Calculated properties

We ran r²SCAN on r²SCAN+rVV10 geometries on a Ta atom (in C8H24N4Ta; bonded to 4 N, and to 3 O of the surface) of the adsorbed product of the step O-H* + Ta(NMe2)5 → O-Ta(NMe2)4* + HNMe2 on hydroxylated monoclinic HfO2 (001) facet with 7.6 μ-OH groups per nm² (surface coverage 0.95 nm⁻²) (remark: the product may have lower forms) and found that its net Bader charge of the tantalum atom in the ground state is 2.71 e, its Bader charge of Ta with the core hole (hole charge included) is 2.43 e and its Bader electrons gained by the adsorbate upon core-hole creation (overestimates the charge transfer) is 0.39.
We ran r²SCAN on r²SCAN+rVV10 geometries on a surface Ta atom (bonded to 5 N, and to S of the adsorbate; 0.6 Å below the adsorbate-free surface's top heavy atom) beside intact adsorbed MeSH on TaN(100) (cubic, clean, distorted) (surface coverage 0.65 nm⁻²) (remark: the thin slab distorts; the surface is metastable, as it has a lower form) and found that its net Bader charge of the tantalum atom in the ground state is 1.84 e and its Bader charge of Ta with the core hole (hole charge included) is 1.33 e.
We ran r2SCAN meta-GGA on tantalum in place of an ruthenium atom in amorphous Ru50Ti50 (mean of the per-site values) (remark: a learned potential made the glass) and found that its q_Bader(Ta) is 0.16 e, its volume of the Bader basin of Ta is 18.3 Å3, its Ta magmom is 0 μ_B and its distance between Ta and the closest atom is 2.52 Å.
We ran r²SCAN on r²SCAN+rVV10 geometries on a Ta atom (bonded to 5 Cl, and to N of the surface) of intact adsorbed TaCl5 on clean (0001) surface of β-Si3N4 (surface coverage 0.67 nm⁻²) (remark: the surface is metastable, as it has a lower form; partly dissociated, with a bond stretched by over 18%) and found that its net Bader charge of the tantalum atom in the ground state is 2.48 e.
When a surface Ta atom (bonded to 5 O, and to Cl of the adsorbate; 1.9 Å below the adsorbate-free surface's top heavy atom) beside reacted SiH2Cl2 (split into ClH2Si (on O) and Cl (on Ta)) on amorphous Ta2O5 surface at a coverage of 4.7 OH per nm² (surface coverage 0.79 nm⁻²) is calculated with r²SCAN on r²SCAN+rVV10 geometries (remark: one small patch, and a learned potential made the glass; the surface is metastable, as it has a lower form; other products may be lower), the net Bader charge of the tantalum atom in the ground state is 2.91 e and the Bader charge of Ta with the core hole (hole charge included) is 2.76 e.
We ran r²SCAN on r²SCAN+rVV10 geometries on a surface Ta atom (bonded to 10 Ta, and to F and S of the adsorbate; level with the adsorbate-free surface's top heavy atom; one of 2 alike) beside reacted SF6 (split into FS (on Ta) and 5 × F (on Ta)) on pristine tantalum (110) substrate (surface coverage 0.81 nm⁻²) (remark: other products may be lower) and found that its net Bader charge of the tantalum atom in the ground state is 0.43 e and its Bader charge of Ta with the core hole (hole charge included) is -0.23 e.
When Ta diffusion via vacancies in Ni2Al3 (P-3m1, trigonal) (Al-site substitutional–vacancy pair, vacancy also on the Al site) is calculated with r2SCAN meta-GGA, the Bader charge on Ta in the most stable configuration is 1.18 e, the m_Ta, lowest-energy state is 0 μ_B, the ground-state relaxation volume is -0.4 Å3, the minimum Ta-Ni distance in the ground state is 2.42 Å and the minimum Ta-Al distance in the ground state is 2.84 Å.
We ran r²SCAN on r²SCAN+rVV10 geometries on a Ta atom (bonded to 5 Cl, and to O of the surface) of intact adsorbed TaCl5 on hydroxylated monoclinic ZrO2(-111), with 4.5 bridging OH per nm² (coverage 0.75 per nm²) (remark: a bond of the surface opens) and found that its net Bader charge of the tantalum atom in the ground state is 2.62 e, its Bader charge of Ta with the core hole (hole charge included) is 2.36 e and its Bader electrons gained by the adsorbate upon core-hole creation (overestimates the charge transfer) is 0.39.
When a Ta substitutional on Si (Ta_Si) in titanium silicon carbide (P63/mmc, hexagonal) is calculated with r2SCAN meta-GGA, the Ta Bader charge is -0.16 e, the μ(Ta) is 0.11 μ_B, the relaxation volume is 6.0 Å3, the d_min(Ta-Ti) is 2.76 Å and the d_min(Ta-Si) is 2.89 Å.
We ran r2SCAN meta-GGA on a Ta substitutional on Ir (Ta_Ir) in IrAl (Pm-3m, cubic) and found that its Ta Bader charge is -0.52 e, its μ(Ta) is 1.24 μ_B, its relaxation volume is 6.1 Å3, its d_min(Ta-Al) is 2.64 Å and its d_min(Ta-Ir) is 3.01 Å.
We ran r2SCAN meta-GGA on N on S's site next to Ta on Mo's site in 2H-MoS2 (P63/mmc) (2H polytype, at the measured lattice, charge 0, atom: Ta with 1 N at 2.02 Å and 5 S at 2.45 to 2.49 Å, part of the defect) and found that its net Bader charge on Ta in the ground state is 1.88 e.
When a Ta atom (in C6H18N3Ta; bonded to 3 N, and to 2 O of the surface) of the adsorbed product of the step O-H* + O-Ta(NMe2)4* → (O)2Ta(NMe2)3* + HNMe2 (earlier: Ta(NMe2)5 binds at O-H and loses NMe2 as HNMe2) on amorphous InGaZnO4 with 6.9 OH per nm² (coverage 0.86 per nm²) is calculated with r²SCAN on r²SCAN+rVV10 geometries (remark: one small patch, and a learned potential made the glass; the surface is metastable, as it has a lower form; the product may have lower forms), the net Bader charge of the tantalum atom in the ground state is 2.64 e, the Bader charge of Ta with the core hole (hole charge included) is 2.39 e and the Bader electrons gained by the adsorbate upon core-hole creation (overestimates the charge transfer) is 0.38.